Calculated properties

- ordered Ga₀.₂₅Al₀.₇₅N [Pm, no. 6]: HSE06+D3 net moment 0.00 μB/atom
- Li4Cu3Ni3Te2O16 [C2]: r²SCAN largest atomic moment 1.71 μB, magnetisation 0.00 T, lead of parallel spins over the best other order -18 meV per magnetic atom
- Sr₂MnSbO₆ [I4/m, no. 87]: r²SCAN+U density 5.95 g/cm³
- 1T-HfSe2 [P-3m1], temperature: 300, carriers: electrons, doping: 19: AMSET in r²SCAN with spin-orbit coupling mobility of electrons at 300 K by AMSET 29 cm²/(V s), Seebeck coefficient with 10¹⁹ electrons per cm³ at 300 K by AMSET -357 μV/K, peak power factor with electrons at 300 K by AMSET 41.0 μW/(cm K²); vs experiment: electron mobility 1.589 cm²/(V s) (single crystal, Hall mobility, n-type, iodine-transported crystal, Hall effect)
- Sc4N3 [C2/m], (101) surface: the study of adsorption in HSE06+D4 (starting from r²SCAN's structures) adsorption energy of H by HSE06+D4 -0.81 eV
- Ca₅Ge₃O₁₁ [P-1, no. 2]: G0W0 with the Bethe-Salpeter equation (from r²SCAN) theoretical optical gap by G0W0 and the Bethe-Salpeter equation 5.67 eV, energy of the lowest direct exciton by G0W0 and the Bethe-Salpeter equation 5.67 eV, theoretical binding energy of the exciton that the optical gap counts 0.55 eV
- zinc-blende GaP [F-43m]: r²SCAN density 4.13 g/cm³, energy above competing phases -465 meV/atom; vs experiment: density 4.138 g/cm³ (zinc blende)
- Al5O3N3 [Pmm2], neutral N vacancy, N-rich: r²SCAN defect formation energy 5.93 eV
- Nb₃Sb(211) [Pm-3n, no. 223]: r²SCAN surface energy 2.06 J/m2
- MnCo₂Ga₄ [Immm, no. 71]: r²SCAN volume 13.8 Å³/atom
- Dy₂Fe₁₄Al₃ [R3m, no. 160]: r²SCAN bulk modulus 120 GPa
- PdSnSe₂ [C2/m, no. 12]: r²SCAN+rVV10 volume 23.1 Å³/atom
- CdZn2Se3 [Cc], Li on Zn's site: the study of a defect (r²SCAN+rVV10, against HSE06's band edges) defect's formation energy in mid-gap, under the growth that favours it 0.11 eV
- ordered ZnSe₀.₈S₀.₂ [R3m, no. 160]: r²SCAN shear modulus 31 GPa, Young's modulus 81 GPa
- PbPo(331) [Fm-3m, no. 225]: r²SCAN+rVV10 surface energy 0.45 J/m2
- Bi₂In₃O₈ [C2/m, no. 12]: r²SCAN energy of formation -1.47 eV/atom